{"compound": "Zn4KP3", "space_group": "R-3m", "system": "Se_P center (6-fold site), sublattice concentration 1/12", "method": "r2SCAN+D3(BJ)-ATM", "substitution energy [eV]": -0.01}
{"compound": "La2PtCu3", "space_group": "Fmmm", "system": "Ag substituting for Pt, 1 in 6", "method": "SG4", "remark": "doubtful: it includes the strain energy of another functional's geometry", "substitution energy [eV]": 1.44}
{"compound": "A15 Mo3Pt", "space_group": "Pm-3n", "system": "Ag substituting for Pt, 1 in 8", "method": "LDA", "remark": "doubtful: it includes the strain energy of another functional's geometry", "substitution energy [eV]": 1.83}
{"compound": "W (wolfram)", "system": "Y_W center, sublattice concentration 1/32", "method": "r²SCAN", "substitution energy [eV]": 2.30}
{"compound": "Ti3ScMg2S8", "space_group": "R-3m", "system": "N_S center (next to 1 Mg and 3 Ti), sublattice concentration 1/16", "method": "r2SCAN+SOC", "substitution energy [eV]": 0.73}
{"compound": "LiCl2", "space_group": "P-1", "system": "Na substituting for Li, 1 in 8", "method": "SOGGA", "remark": "doubtful: it includes the strain energy of another functional's geometry", "substitution energy [eV]": 0.21}
{"compound": "Ga4P3Sb", "space_group": "P1", "system": "Te substituting for Sb, 1 in 4", "method": "r2SCAN+D3(BJ)", "substitution energy [eV]": 0.58}
{"compound": "PtNb7", "space_group": "R-3m", "system": "Au_Pt center, sublattice concentration 1/4", "method": "PET-OMat-S (machine-learned potential)", "substitution energy [eV]": 1.19}